Computed values

Calculations on Si: silicon with 2 C and 1 Ni added, and 1 Si removed, structure 9525a4 with DFT-r2SCAN yield an energy difference ΔE with respect to the starting configuration of -0.71 eV. Calculations on GaN: the GaN(10−10) surface with 4 Mg added and 3 Ga removed, structure c26c65 with PBEsol yield an energy difference ΔE with respect to the starting configuration of 0.38 eV. Calculations on HfO2: polar orthorhombic HfO2 with 1 N and 3 H added, and 1 O removed, in charge state −1, structure b39e99 with DFT-r2SCAN yield an energy difference ΔE with respect to the starting configuration of -1.29 eV. Calculations on SiC: 4H-SiC with 1 B, 2 C and 1 N added, and 1 Si removed, in charge state +1, structure 82ad40 with DFT-r2SCAN yield an energy difference ΔE with respect to the starting configuration of -3.73 eV. Calculations on TiN: the TiN(001) surface with 1 Cl and 2 H added, and 1 N removed, structure b31aa1 with DFT-r2SCAN yield an energy difference ΔE with respect to the starting configuration of -3.54 eV. Calculations on MgO: MgO with 2 B, 1 C and 2 O added, and 2 Mg removed, structure 73b293 with DFT-r2SCAN yield an energy difference ΔE with respect to the starting configuration of -12.38 eV. Calculations on MoS2: monolayer MoS2 with 2 O and 2 H added, and 2 S removed, structure e2e60a with PBEsol yield an energy difference ΔE with respect to the starting configuration of -2.20 eV. With PBEsol, we obtain for SiO2: α-quartz with 1 B, 2 O and 1 H added, structure ba5444 an energy difference ΔE with respect to the starting configuration of -13.32 eV. Calculations on Al2O3: α-Al2O3 with 2 N added and 1 O removed, in charge state −2, structure 3e4474 with PBEsol yield an energy difference ΔE with respect to the starting configuration of -0.11 eV. With PBEsol, we obtain for GaAs: GaAs with 1 B and 2 H added, and 1 Ga removed, in charge state −2, structure 62e543 an energy difference ΔE with respect to the starting configuration of 0.26 eV. With PBEsol, we obtain for Cu: the Cu(111) surface with 2 C and 2 O added, and 1 Cu removed, structure d9c92c an energy difference ΔE with respect to the starting configuration of 1.33 eV. With PBEsol, we obtain for ZrO2: monoclinic ZrO2 with 1 C and 2 Si added, and 2 Zr removed, structure 16ad34 an energy difference ΔE with respect to the starting configuration of 0.13 eV.